Computed values

With DD-PBE0 on HSE06 geometries, we obtain for Y on Ge's site in diamond-cubic Ge (space group Fd-3m) (at the measured lattice, charge 0, spin 1/2, about C3v symmetry, nucleus: Ge with 4 Ge at 2.46 to 2.52 Å, 2.52 Å from the atom with the most spin, mean of 3 alike) (remark: this charge is never the stable one; probably depends on the cell's size; sensitive to the k-mesh; the isotropic part lacks core polarization) an isotropic ⁷³Ge hyperfine constant of -10.4 MHz and a ⁷³Ge axial hyperfine parameter b (defined by A∥ = a + 2b) of -1.36 MHz.
With r2SCAN on HSE06 geometries, we obtain for Nb on Si's site in zinc-blende SiGe (space group F-43m) (an ordered alloy, charge -1, spin 1, about Td symmetry, nucleus: Ge with 3 Si at 2.38 Å and 1 Nb at 2.53 Å, 2.53 Å from the atom with the most spin, mean of 4 alike) (remark: the isotropic part lacks core polarization) an isotropic ⁷³Ge hyperfine constant of 12.7 MHz and a ⁷³Ge axial hyperfine parameter b (defined by A∥ = a + 2b) of 0.42 MHz.
Calculations on Al on Ge's site in α-quartz GeO2 (space group P3121) (charge +1, spin 1, about C2 symmetry, nucleus: Ge with 4 O at 1.73 to 1.76 Å, 4.02 Å from the atom with the most spin, mean of 2 alike) with DD-PBE0 on HSE06 geometries (remark: the isotropic part lacks core polarization) yield an isotropic ⁷³Ge hyperfine constant of 0.49 MHz and a ⁷³Ge axial hyperfine parameter b (defined by A∥ = a + 2b) of -0.04 MHz.